Computed values

crystal  space group  functional  remark  result
ordered Cs0.5Rb0.5SnCl3  C2/c  r2SCAN+rVV10  -  abs(C_Q) for Rb 5.97 MHz; highest-frequency Rb NQR line 3.00 MHz; main component V_zz of the EFG tensor at Sn -16.7 ×10²¹ V/m²; EFG asymmetry parameter η at the Sn site 0.09
Nd3Si2O8Cl  Pnma  r2SCAN meta-GGA  4f levels left out  pressure coefficient of the band gap dE_g/dP 15.8 meV/GPa; computed hydrostatic deformation potential of the gap (dE_g/dlnV) -1.86 eV; computed slope of the minimum direct gap vs. ln(V/V_0) -1.27 eV; bulk modulus B 117 GPa
cesium rubidium cadmium germanide CsRbCdGe  Amm2  r2SCAN + SOC  -  spin splitting of the valence band 0.00 meV; valence-band linear Rashba/Dresselhaus spin-splitting coefficient 0.08 eV Å; SOC-induced conduction-band spin splitting 0.00 meV; CB spin-splitting coefficient α 0.16 eV Å
sodium palladium sulfide Na2Pd3S4  Fddd  HSE06 hybrid DFT  -  computed smallest direct gap 1.64 eV; computed electronic band gap E_g with SOC included 1.63 eV
C13H15BrO3  P21  r2SCAN+rVV10  -  bulk modulus B 11 GPa
VSiSb  P4/nmm  r2SCAN meta-GGA  -  bulk modulus B 137 GPa
francium rubidium bromide Fr3Rb2Br5  C2/m  HSE06 hybrid DFT  -  computed band gap E_g 5.17 eV
LaYPt2  Amm2  r2SCAN meta-GGA  -  imaginary part of the dielectric constant due to interband transitions at 0.5 eV 60; imaginary part of the dielectric constant due to interband transitions at 0.75 eV 38; imaginary part of the dielectric constant due to interband transitions at 1 eV 20; imaginary part of the dielectric constant due to interband transitions at 1.25 eV 13; imaginary part of the dielectric constant due to interband transitions at 1.5 eV 10; imaginary part of the dielectric constant due to interband transitions at 2 eV 11